{"formula": "bare α-Al2O3(0001)", "case": "Al atom (in C2H5Al; bonded to C, and to 3 O of the surface) of reacted AlEt3 (split into C2H5Al (on O) and 2 × C2H5 (on Al)), coverage 0.73 per nm²", "xc": "PBEsol ΔSCF on r²SCAN+rVV10 geometries", "remark": "not checked against measurements; other products may be lower", "Al 2p3/2 core-electron binding energy shift (ΔCEBE) from Al attached to 3 C in gaseous Al(C2H5)3 [eV]": -0.28}